the reaction SiH4* → SiH3* + H* on Ru(10-15) precovered with 5.9 Si per nm², 1.35 nm² cell by r2SCAN+rVV10//rev-vdW-DF2 (remark: the same calculation in rev-vdW-DF2 missed its lab check on clean surfaces' barriers; it may split as it lands; no saddle was found on the path) -> peak energy of the proposed reaction pathway with respect to the adsorbed reactant 0.00 eV
elementary step cyclo[CH(SiI)CHCHCHCH]* → cyclo[CH(Si)CHCHCHCH]* + I* on tetragonal MoSi2(110) with mixed Mo/Si termination by RPBE//rev-vdW-DF2 (remark: no saddle, as the path falls straight to the products) -> peak energy of the proposed reaction pathway with respect to the adsorbed reactant 0.01 eV
SiI3N(CH3)2(ads) → SiI2N(CH3)2(ads) + I(ads) on Si-terminated Mo5Si3(110) by rev-vdW-DF2 (remark: this method missed its lab check; no saddle was found on the path) -> peak energy of the proposed reaction pathway with respect to the adsorbed reactant 0.05 eV, energy of the highest point on the proposed path relative to the gas-phase reactant -0.98 eV
dissociation of adsorbed Al(C2H5)3 into adsorbed Al(C2H5)2 and C2H5 on the Al/Co-terminated CoAl(110) surface bearing 2.2 CH2CHCH2 per nm², 0.91 nm² surface supercell by RPBE//rev-vdW-DF2 (remark: an adsorbed state may be short-lived; no saddle, as the path falls straight to the products; the reactant is unbound in this method, so this means little) -> peak energy of the proposed reaction pathway with respect to the adsorbed reactant 0.42 eV